TaP₂ in #12 by r2SCAN meta-GGA => lowest optical phonon at the zone centre (negative if imaginary) 145.2 cm⁻¹